Simulation summary

I4/mmm Na4OI2(001) on P63/mmc MoS2(0001) by r2SCAN+rVV10 with HSE06 band edges → valence band lineup (Na4OI2 measured from MoS2) 0.181 eV, conduction band lineup (Na4OI2 measured from MoS2) 2.46 eV
hexagonal MoS2 (0001)/CdCN2 (11-20) interface by r2SCAN+rVV10 → work of separation (WoS) 0.366 J m⁻², d_min (film–substrate) 2.92 angstrom, interface dipole potential -0.156 eV
holmium nickel antimonide Ho5Ni2Sb [I4/mcm] by r²SCAN → ρ 9.36 g cm⁻³, signed distance to the hull of all other phases (positive above) 9 meV per atom, electronic DOS g(E_F) 0.76 per eV per atom
ZrSi2 (010)/Mg4Nb2O9 (0001) interface by r2SCAN+rVV10 → d_min (film–substrate) 2.40 angstrom, interface dipole potential 2.24 eV
Sr2Ge (001)/SrCO3 (100) junction by r2SCAN+rVV10 with HSE06 band edges → valence band lineup (Sr2Ge measured from SrCO3) 4.87 eV, conduction band lineup (Sr2Ge measured from SrCO3) -0.746 eV
Pnnm InS(010) on Pnma BaBr2(101) by r2SCAN+rVV10 with HSE06 band edges → valence band lineup (InS measured from BaBr2) 0.875 eV, conduction band lineup (InS measured from BaBr2) -2.43 eV
Fm-3m Au(111) on I41/a SrZnF4(101) by r2SCAN+rVV10 with HSE06 band edges (remark: this method failed a lab check: a barrier's change between two metals on one substrate) → E_c − E_F at the interface 3.61 eV, E_F − E_v at the interface 4.04 eV
In (101)/TiB2 (10-11) interface by r2SCAN+rVV10 → work of separation (WoS) 1.90 J m⁻², d_min (film–substrate) 2.34 angstrom, contact potential difference V_CPD -0.587 eV
MgO (100)/AgLaOS (102) interface by r2SCAN+rVV10 → work of separation (WoS) 0.824 J m⁻², d_min (film–substrate) 2.06 angstrom, interface dipole potential -0.634 eV
P-4m2 CdZnTe2(100) [zincblende (110)] on F-43m ScPtSb(110) by r2SCAN+rVV10 with HSE06 band edges → valence band lineup (CdZnTe2 measured from ScPtSb) -1.48 eV, conduction band lineup (CdZnTe2 measured from ScPtSb) -0.731 eV
R-3m RbTmO2(10-14) on Pm-3m Sr3BiN(110) by r2SCAN+rVV10 → work of separation (WoS) 0.660 J m⁻², d_min (film–substrate) 2.51 angstrom, interface dipole potential -0.848 eV
V2GaC (0001)/Cu (111) interface by r2SCAN+rVV10 → work of separation (WoS) 4.21 J m⁻², d_min (film–substrate) 2.44 angstrom, contact potential difference V_CPD -0.0568 eV
β-Ga1.75Al0.25O3/β-Al0.75In0.5Ga0.75O3 on β-Al1.25In0.5Ga0.25O3(010) by a dielectric-dependent hybrid + spin-orbit coupling (remark: this method failed a lab check: barrier for holes) → valence band lineup (β-Ga1.75Al0.25O3 measured from β-Al0.75In0.5Ga0.75O3) -0.00127 eV
iron aluminum silicide FeAlSi [I4mm] by r²SCAN (remark: the magnetic order is undecided) → net spin moment 0.00 μB/atom
cubic SrZrO3 (110)/BaSnF6 (01-12) junction by r2SCAN+rVV10 with HSE06 band edges → valence band lineup (SrZrO3 measured from BaSnF6) 4.20 eV, conduction band lineup (SrZrO3 measured from BaSnF6) 1.30 eV
Li3TaO4 (001)/SrTiO3 (100) interface by r2SCAN+rVV10 → work of separation (WoS) 1.40 J m⁻², d_min (film–substrate) 1.94 angstrom, interface dipole potential -0.213 eV